Computed values

r2SCAN+rVV10 predicts that tetrakis(dimethylamido)hafnium adsorbed on a full inhibitor layer of aniline (bound by aniline → C6H6N* + ½ H2; 3.4 per nm²), less one molecule per cell, on bare WC(0001), ending in W (0.88 nm² cell) (remark: crowded by its periodic images; the layer has a lower form) has a shortest hydrogen–tungsten distance, from the molecule to the surface of 2.23 Å, a height of the precursor Hf atom above the topmost heavy atom of the undisturbed layer of 2.0 Å and a net Bader charge of the adsorbed molecule of -0.01 e.

r2SCAN+rVV10 predicts that dimethylbis(methylcyclopentadienyl)hafnium adsorbed on a full inhibitor layer of aniline (bound by aniline → C6H6N* + ½ H2; 2.7 per nm²), less one molecule per cell, on clean tungsten (110) surface (lateral cell area: 1.48 nm²) has a shortest hydrogen–tungsten distance, from the molecule to the surface of 2.82 Å, a height of the precursor Hf atom above the topmost heavy atom of the undisturbed layer of 2.7 Å and a net Bader charge of the adsorbed molecule of -0.06 e.